Calculations on the F_O defect in amorphous InGaZnO4 with a low mass density of 5.24 g cm⁻³ (O site, originally CN = 3 with r(O–Ga) = 1.84, 1.84 Å and r(O–Zn) = 2.04 Å) with DFT-r2SCAN (remark: a learned potential made the glass; not checked against measurements; one site in one model; in a larger cell the conduction band may take its electrons; the ion has left its site, so it's more like an interstitial near a neutral vacancy) yield a (-/+) thermodynamic transition level below the conduction band edge of -0.61 eV.